Computed values

indium gallium oxide (amorphous, 1 In per 2 Ga), In atom (with a share of the trapped electrons; neighbours O at 2.15, 2.23, 2.25 and 2.31 Å; nearest metal Ga at 2.74 Å; 1.59 Å from the defect) at an O vacancy (charge 0; the missing O was bonded to 1 In and 2 Ga; nearest metals In at 1.6 Å, Ga at 1.7 Å, Ga at 2.4 Å, Ga at 3.2 Å and Ga at 3.7 Å)
functional: HSE06 ΔSCF on r2SCAN geometries
remark: not checked against measurements; a learned potential made the glass
In 3d chemical shift in binding energy, referenced to the average of all In sites in the defect-free film: -0.17 eV

amorphous In-Ga-Zn oxide (In:Ga:Zn = 1:2:1), In atom (with a share of the trapped electrons; neighbours O at 2.16, 2.24, 2.26, 2.48 and 2.49 Å; nearest metal Ga at 2.72 Å; 2.92 Å from the defect) at interstitial H (charge -1; as a hydroxyl; nearest metals Ga at 2.3 Å, Ga at 2.4 Å, In at 2.5 Å, Ga at 2.6 Å and In at 2.9 Å)
functional: r2SCAN ΔSCF
remark: not checked against measurements; a learned potential made the glass; metals trap two of the electrons, and in HSE06 such forms are almost never as stable as charge +1; includes a lasting rearrangement of the glass; without the cell's charged background, about 0.2 eV higher per unit of positive charge
In 3d chemical shift in binding energy, referenced to the average of all In sites in the defect-free film: -0.02 eV

zinc-blende InP in F-43m, P on In's site next to S on P's site, charge +1, atom: In with 1 S at 2.52 Å and 3 P at 2.53 to 2.55 Å, 2.5 Å from the defect
functional: HSE06 ΔSCF on r2SCAN geometries
remark: such values missed their lab check, which had only other elements; one k-point can split like atoms by about 0.3 eV
In 3d binding energy shift with respect to the pristine bulk: 0.34 eV

amorphous multicomponent oxide with In, Ga and Zn cations in a mole ratio of 5:1:3, In atom (with a share of the trapped electrons; neighbours O at 2.12, 2.18, 2.30 and 2.52 Å; nearest metal Zn at 3.11 Å; 3.77 Å from the defect) at interstitial H (charge -1; as a hydroxyl; nearest metals Zn at 2.5 Å, Zn at 2.8 Å, In at 2.8 Å, In at 2.8 Å and Zn at 2.8 Å)
functional: r2SCAN ΔSCF
remark: not checked against measurements; a learned potential made the glass; it may ionize in a larger cell; metals trap two of the electrons, and in HSE06 such forms are almost never as stable as charge +1; includes a lasting rearrangement of the glass; without the cell's charged background, about 0.2 eV higher per unit of positive charge
In 3d chemical shift in binding energy, referenced to the average of all In sites in the defect-free film: -0.93 eV

amorphous multicomponent oxide with In, Ga and Zn cations in a mole ratio of 2:1:1, In atom (with a share of the trapped electrons; neighbours O at 2.19, 2.23, 2.25 and 2.26 Å; nearest metal Ga at 2.61 Å; 1.61 Å from the defect) at an O vacancy (charge 0; the missing O was bonded to 1 In and 2 Ga; nearest metals In at 1.6 Å, Ga at 1.7 Å, Ga at 2.2 Å, Zn at 3.4 Å and Zn at 3.5 Å)
functional: HSE06 ΔSCF on r2SCAN geometries
remark: not checked against measurements; a learned potential made the glass
In 3d chemical shift in binding energy, referenced to the average of all In sites in the defect-free film: -0.11 eV

indium gallium oxide (amorphous, 2 In per 1 Ga), In atom (neighbours O at 2.05, 2.11, 2.14, 2.22 and 2.23 Å; nearest metal In at 3.22 Å; 2.34 Å from the defect) at an O vacancy (charge +2; the missing O was bonded to 4 In; nearest metals In at 2.2 Å, In at 2.3 Å, In at 2.3 Å, In at 2.5 Å and In at 3.6 Å)
functional: LAK ΔSCF on r2SCAN geometries
remark: not checked against measurements; a learned potential made the glass; without the cell's charged background, about 0.2 eV higher per unit of positive charge
In 3d chemical shift in binding energy, referenced to the average of all In sites in the defect-free film: 0.38 eV

indium zinc oxide (amorphous, 5 In per 1 Zn), In atom (with a share of the trapped electrons; neighbours O at 2.11, 2.17, 2.17 and 2.62 Å; nearest metal In at 2.78 Å; 3.29 Å from the defect) at interstitial H (charge -1; as a hydroxyl; nearest metals In at 2.7 Å, In at 2.7 Å, In at 2.9 Å, In at 3.3 Å and In at 3.3 Å)
functional: LAK ΔSCF on r2SCAN geometries
remark: not checked against measurements; a learned potential made the glass; metals trap two of the electrons, and in HSE06 such forms are almost never as stable as charge +1; includes a lasting rearrangement of the glass; without the cell's charged background, about 0.2 eV higher per unit of positive charge
In 3d chemical shift in binding energy, referenced to the average of all In sites in the defect-free film: -0.36 eV

a-Al$_{2}$O$_{3}$/a-InGaZnO$_{4}$ stack, In atom (bonded to 5 O at 2.07 to 2.37 Å and 1 N at 2.29 Å; bonded to the added N; 0.5 Å into the amorphous Al2O3 from the interface) at an O vacancy with added N (charge +5; 1.8 Å into the amorphous Al2O3 from the interface) in a stack
functional: PBEsol ΔSCF on HSE06 geometries
remark: atoms' shifts narrowly missed their lab check; one small model of the interface; includes a wider rearrangement of the stack; an unsure alignment; atoms move off their sites; a final state kept from drawing electrons into an empty level
defect-induced shift in the In 3d binding energy of the same atom: 1.09 eV
In 3d binding-energy shift excluding final-state screening, vs. the same atom with no defect: 1.17 eV
screening part of the defect-induced In 3d core-level shift (same atom, with vs. without the defect): -0.08 eV

amorphous multicomponent oxide with In, Ga and Zn cations in a mole ratio of 3:1:1, metal with a share of the trapped electrons at an O vacancy (charge 0)
functional: LAK ΔSCF on r2SCAN geometries
remark: not checked against measurements; a learned potential made the glass; some sites may ionize in a larger cell; some sites aren't minima in HSE06; some sites include a lasting rearrangement of the glass
site-averaged In 3d CLS (39 In sites, site BE minus mean In BE in the defect-free film): -0.26 eV
minimum In 3d core-level binding-energy shift over 39 In sites (relative to the In mean in the defect-free film): -0.82 eV
In 3d core-level binding energy shift relative to the In average in the defect-free film (maximum over 39 sites where the atom is In): 0.17 eV
1σ of the In 3d CLS (N = 39 sites with In as that atom): 0.25 eV
ΔE$_{B}$(In 3d) relative to the In average in the defect-free film (mean of the 6 sites coordinated to 3 O): -0.15 eV
ΔE$_{B}$(In 3d) relative to the In average in the defect-free film (mean of the 24 sites coordinated to 4 O): -0.27 eV

amorphous In-Ga-Zn oxide (In:Ga:Zn = 3:2:1), metal atom (of those within 4 Å) whose 1s level changes most at interstitial H (charge +1)
functional: LAK ΔSCF on r2SCAN geometries
remark: not checked against measurements; a learned potential made the glass; without the cell's charged background, about 0.2 eV higher per unit of positive charge; some sites include a lasting rearrangement of the glass
minimum In 3d core-level binding-energy shift over 12 In sites (relative to the In mean in the defect-free film): -0.27 eV
In 3d core-level binding energy shift relative to the In average in the defect-free film (maximum over 12 sites where the atom is In): 0.67 eV
site-averaged Zn 2p CLS (4 Zn sites, site BE minus mean Zn BE in the defect-free film): 0.38 eV
minimum Zn 2p core-level binding-energy shift over 4 Zn sites (relative to the Zn mean in the defect-free film): 0.15 eV
Zn 2p core-level binding energy shift relative to the Zn average in the defect-free film (maximum over 4 sites where the atom is Zn): 0.66 eV

indium gallium oxide (amorphous, 1 In per 1 Ga), In atom (with a share of the trapped electrons; neighbours O at 2.12, 2.20, 2.25, 2.40 and 2.59 Å; nearest metal In at 2.70 Å; 2.92 Å from the defect) at interstitial H (charge -1; as a hydroxyl; nearest metals Ga at 2.3 Å, Ga at 2.6 Å, In at 2.6 Å, In at 2.9 Å and Ga at 3.1 Å)
functional: LAK ΔSCF on r2SCAN geometries
remark: not checked against measurements; a learned potential made the glass; metals trap two of the electrons, and in HSE06 such forms are almost never as stable as charge +1; includes a lasting rearrangement of the glass; without the cell's charged background, about 0.2 eV higher per unit of positive charge
In 3d chemical shift in binding energy, referenced to the average of all In sites in the defect-free film: -0.04 eV

amorphous HfO2 on amorphous In3GaZn2O8, In atom (bonded to 3 O at 2.15 to 2.45 Å; 1.6 Å from the defect's centre; 0.5 Å into the amorphous In3GaZn2O8 from the interface) at an O vacancy (charge 0; 0.7 Å into the amorphous In3GaZn2O8 from the interface) in a stack
functional: HSE06 ΔSCF
remark: atoms' shifts narrowly missed their lab check; one small model of the interface
defect-induced shift in the In 3d binding energy of the same atom: -0.59 eV

amorphous InGaZnO4 of low density (5.24 g/cm³), In atom (with a share of the trapped electrons; neighbours O at 2.10, 2.19, 2.34 and 2.63 Å; nearest metal Zn at 2.86 Å; 2.0 Å from the defect) at an O vacancy with one H 3.1 Å away (charge -1; as H on metal; the missing O was bonded to 1 In, 2 Ga and 1 Zn; the metals nearest to the vacant site are Zn at 1.6 Å, In at 2.0 Å, Ga at 2.3 Å, In at 3.2 Å and Ga at 3.4 Å)
functional: HSE06 ΔSCF on r2SCAN geometries
remark: not checked against measurements; a learned potential made the glass; it may ionize in a larger cell; metals trap two of the electrons, and in HSE06 such forms are almost never as stable as charge +1; without the cell's charged background, about 0.2 eV higher per unit of positive charge
In 3d chemical shift in binding energy, referenced to the average of all In sites in the defect-free film: -1.01 eV

a-SiO$_{2}$ on a-InGaZnO$_{4}$ (model 2), In atom (bonded to 5 O at 2.03 to 2.20 Å; 4.3 Å from the defect's centre; 1.4 Å into the amorphous InGaZnO4 from the interface) at an O vacancy with added H (charge +3; 0.3 Å into the amorphous InGaZnO4 from the interface) in a stack
functional: r2SCAN ΔSCF on HSE06 geometries
remark: atoms' shifts narrowly missed their lab check; one small model of the interface; includes a wider rearrangement of the stack; atoms move off their sites; the passivant doesn't stay bonded at the defect
defect-induced shift in the In 3d binding energy of the same atom: 0.83 eV

amorphous HfO2 on amorphous InGaZnO4, In atom (bonded to 4 O at 2.03 to 2.12 Å; 4.8 Å from the defect's centre; 5.6 Å into the amorphous InGaZnO4 from the other interface) at an O vacancy with added 2 H (charge +4; 5.5 Å into the amorphous InGaZnO4 from the interface) in a stack
functional: r2SCAN ΔSCF on HSE06 geometries
remark: atoms' shifts narrowly missed their lab check; one small model of the interface; includes a wider rearrangement of the stack; atoms move off their sites; the passivant doesn't stay bonded at the defect
defect-induced shift in the In 3d binding energy of the same atom: 0.87 eV

amorphous In-Ga-Zn oxide (In:Ga:Zn = 1:3:2), In atom (with a share of the trapped electrons; neighbours O at 2.19, 2.26, 2.28, 2.33 and 2.39 Å; nearest metal Zn at 2.76 Å; 1.8 Å from the defect) at an O vacancy (charge 0; the missing O was bonded to 1 In and 2 Zn; nearest metals Zn at 1.8 Å, In at 1.8 Å, Zn at 1.8 Å, In at 3.4 Å and In at 3.4 Å)
functional: HSE06 ΔSCF on r2SCAN geometries
remark: not checked against measurements; a learned potential made the glass
In 3d chemical shift in binding energy, referenced to the average of all In sites in the defect-free film: -0.45 eV